Computed values

| formula | system | method | remark | quadrupole coupling C_Q of ⁶⁷Zn [MHz] |
|---|---|---|---|---|
| InGaZnO$_{4}$ (amorphous, low density, 5.53 g/cm³) | Zn atom (bonded to 4 O at 1.91 to 1.98 Å), defect-free, quenched sample 6 | LAK on r²SCAN geometries | such values missed their lab check; a learned potential made the glass; the sign means little, as η is near 1 | 13.1 |